First-principles data

formula	case	functional	mean Bader charge on Ba atoms [e]	mean Bader charge on Zr atoms [e]	mean Bader charge on O atoms [e]
ZrO2 with the monoclinic P21/c structure, Ba acceptors on 3.12% of the cation sublattice, O-site vacancies (1.56%) providing charge compensation	lattice-matched to the polar phase's (111) plane under +2% biaxial strain, own minimum-energy orientation, cation disorder from a single Zr31BaO63 SQS	r2SCAN+rVV10	1.53	2.67	-1.34